DFT results

* SnPbGe<sub>2</sub>Si<sub>8</sub> (space group P1), (010) plane strained biaxially by +2.4%, remaining dimensions unchanged: DFT-PBEsol (remark: without LO-TO splitting) ω<sub>max</sub>(Γ) 463 cm⁻¹
* Ba<sub>4</sub>SrN<sub>2</sub>S<sub>2</sub> (space group C2/m): DFT-r2SCAN conduction-band effective mass 0.36 m₀
* NbWSe<sub>3</sub>Te (space group P3m1): DFT (LDA) near-Fermi-level density of states (DOS, window half-width ≈ 0.2 eV) 0.732 states/eV per atom
* AgTlGeH<sub>6</sub> (space group P312): TASK near-Fermi-level density of states (DOS, window half-width ≈ 0.2 eV) 0.049 states/eV per atom
* silicon (Si) (space group C2/m), under biaxial strain of +4.5% in the (001) plane: DFT-PBEsol calculated energy gap 0.0 eV [measured: unstrained Si (diamond structure, Fd-3m): band gap 1.12 eV]
* GaAl<sub>3</sub>As<sub>2</sub>Bi<sub>2</sub> (space group P3m1): PET-MAD-S 1.6 (machine-learned potential) volume 27 Å3/atom
* Zr2TiPt (space group P4/mmm), on the lattice of Zr2TiNi: DFT (LDA) near-Fermi-level density of states (DOS, window half-width ≈ 0.2 eV) 0.841 states/eV per atom, average electron speed at the Fermi level 3.357 10⁵ m/s
* La3P2Se (space group Immm): DFT-HSE06 near-Fermi-level density of states (DOS, window half-width ≈ 0.2 eV) 0.245 states/eV per atom, polycrystalline shear modulus in the Voigt-Reuss-Hill approximation 47.61 GPa, Hill-averaged Young's modulus 118.5 GPa, Poisson's ratio (Voigt–Reuss–Hill average) 0.244, polycrystalline longitudinal sound velocity 5.025 km/s, polycrystalline transverse sound velocity 2.923 km/s
* KNa2Hg3SbP (space group R3m): DFT-HSE06 volume 31 Å3/atom
* HgMg<sub>4</sub>S<sub>5</sub> (space group I-4m2): DFT-PBEsol conduction-band effective mass 0.25 m₀
* SrB<sub>2</sub>ZrS<sub>3</sub>O<sub>3</sub> (space group P1): DFT-r2SCAN calculated energy gap 2.6 eV
* ScInAl<sub>2</sub>N<sub>4</sub> (space group P2/m): DD-r2SCANH calculated energy gap 3.2 eV
* Sc<sub>6</sub>Si<sub>2</sub>TeSe<sub>3</sub> (space group C2): WC (remark: doubtful: it includes the strain energy of another functional's geometry) energy relative to the composition-weighted average of Sc<sub>3</sub>SiSe<sub>2</sub> and Sc<sub>3</sub>SiTe<sub>2</sub> in their Immm forms 12.34 meV atom⁻¹
* thallium niobate (TlNbO<sub>3</sub>) (space group P4mm): DFT-r2SCAN volume 16 Å3/atom
* Ga<sub>5</sub>P<sub>3</sub>Sb<sub>2</sub> (space group R3m): DFT-PBEsol compression modulus 66 GPa
* calcium peroxide (CaO<sub>2</sub>) (space group Immm), under biaxial strain of -0.75% in the (100) plane: DFT-PBEsol ΔE vs. the undeformed cell 0.890 meV atom⁻¹, direction-averaged in-plane stress σ<sub>ip</sub> (positive for tension) -1.222 GPa